DFT results

Within r²SCAN+rVV10, polar orthorhombic Hf₀.₅Zr₀.₅O₂ (space group 29) with a cation-site Si fraction of 6.25% ((111) thin film under -2% epitaxial strain, equal biaxial, one Hf₁₅Zr₁₅Si₂O₆₄ SQS supercell, single-domain, Cartesian 1 along the longest lattice vector of the polar cell, 3 along +P with fluorite as the zero of polarization) (remark: not checked against measurements) is found to have an elastic constant C44 of 83 GPa, an elastic constant C55 of 45 GPa and an elastic constant C66 of 101 GPa.
polar orthorhombic Hf₀.₂₅Zr₀.₇₅O₂ (space group 29) with a cation-site Ge fraction of 6.25% (stress-free, one Zr₂₃Hf₇Ge₂O₆₄ SQS, monodomain, 1 = long axis, 3 = polarization direction with fluorite as the nonpolar reference) was studied in DFT (LDA) (remark: not checked against measurements), where its elastic constant C44 equals 81 GPa, its elastic constant C55 equals 76 GPa and its elastic constant C66 equals 115 GPa.
Within DFT-r2SCAN, HfO₂ in the polar orthorhombic Pca2_1 structure with La replacing 6.25% and Gd replacing 6.25% of the cations, charge-balanced by vacancies on 3.12% of the O sites (stress-free, one Hf₂₈La₂Gd₂O₆₂ SQS, monodomain, 1 = long axis, 3 = polarization direction with fluorite as the nonpolar reference) (remark: not checked against measurements) is found to have an elastic constant C44 of 68 GPa, an elastic constant C55 of 65 GPa and an elastic constant C66 of 88 GPa.
Within DFT-PBEsol, the polar Pca2₁ phase of ZrO₂ with 6.25 cat.% Er and compensating vacancies on 1.56% of O sites ((111) thin film under +2% epitaxial strain, equal biaxial, one Zr₃₀Er₂O₆₃ SQS supercell, single-domain, Cartesian 1 along the longest lattice vector of the polar cell, 3 along +P with fluorite as the zero of polarization) (remark: not checked against measurements) is found to have an elastic constant C44 of 69 GPa, an elastic constant C55 of 48 GPa and an elastic constant C66 of 84 GPa.
polar orthorhombic (Pca21) HfO2 with Mg on 6.25% of the cation sites and compensating vacancies on 3.12% of the O sites ((001) film at +2% biaxial strain, one quasi-random Hf30Mg2O62 cell, single domain, axis 1 the long one and 3 along the polarization as counted from fluorite) was studied in r²SCAN+rVV10 (remark: not checked against measurements), where its elastic constant C44 equals 78 GPa, its elastic constant C55 equals 69 GPa and its elastic constant C66 equals 95 GPa.
polar orthorhombic (Pca21) ZrO2 with Ge on 6.25% of the cation sites ((111) film at -2% biaxial strain, one quasi-random Zr30Ge2O64 cell, single domain, axis 1 the long one and 3 along the polarization as counted from fluorite) was studied in r²SCAN+rVV10 (remark: not checked against measurements), where its elastic constant C44 equals 79 GPa, its elastic constant C55 equals 58 GPa and its elastic constant C66 equals 106 GPa.
polar orthorhombic (Pca21) ZrO2 with Sr on 3.12% of the cation sites and compensating vacancies on 1.56% of the O sites ((111) film at +1% biaxial strain, one quasi-random Zr31SrO63 cell, single domain, axis 1 the long one and 3 along the polarization as counted from fluorite) was studied in DFT-r2SCAN (remark: not checked against measurements), where its elastic constant C44 equals 79 GPa, its elastic constant C55 equals 67 GPa and its elastic constant C66 equals 100 GPa.
Within DFT-PBEsol, polar orthorhombic (Pca21) HfO2 with uncompensated vacancies on 1.56% of the O sites ((111) film at +2% biaxial strain, Hf32O63 cell, single domain, axis 1 the long one and 3 along the polarization as counted from fluorite) (remark: not checked against measurements) is found to have an elastic constant C44 of 85 GPa, an elastic constant C55 of 73 GPa and an elastic constant C66 of 117 GPa.
Within DFT-r2SCAN, polar orthorhombic (Pca21) Hf0.5Zr0.5O2 with Ta on 3.12% of the cation sites and N on 1.56% of the anion sites (stress-free, one quasi-random Zr16Hf15TaO63N cell, single domain, axis 1 the long one and 3 along the polarization as counted from fluorite) (remark: not checked against measurements) is found to have an elastic constant C44 of 91 GPa, an elastic constant C55 of 88 GPa and an elastic constant C66 of 128 GPa.
the polar Pca2₁ phase of ZrO₂ with 6.25 cat.% Cr and compensating vacancies on 1.56% of O sites (stress-free, one Zr₃₀Cr₂O₆₃ SQS, monodomain, 1 = long axis, 3 = polarization direction with fluorite as the nonpolar reference) was studied in DFT-PBEsol (remark: not checked against measurements), where its elastic constant C44 equals 76 GPa, its elastic constant C55 equals 69 GPa and its elastic constant C66 equals 111 GPa.
Zr-doped Pca21 HfO₂, 25% of cation sites, with (100)-layered dopants occupying adjacent cation planes in sequence (fully relaxed Hf₂₄Zr₈O₆₄ supercell, single-domain, x_1 along the long axis and x_3 along P, with P referenced to fluorite) was studied in DFT-r2SCAN (remark: not checked against measurements), where its elastic constant C44 equals 95 GPa, its elastic constant C55 equals 92 GPa and its elastic constant C66 equals 134 GPa.
Within r²SCAN+rVV10, the polar Pca2₁ phase of ZrO₂ with 6.25 cat.% Al and compensating vacancies on 1.56% of O sites (stress-free, one Zr₃₀Al₂O₆₃ SQS, monodomain, 1 = long axis, 3 = polarization direction with fluorite as the nonpolar reference) (remark: not checked against measurements) is found to have an elastic constant C44 of 69 GPa, an elastic constant C55 of 51 GPa and an elastic constant C66 of 93 GPa.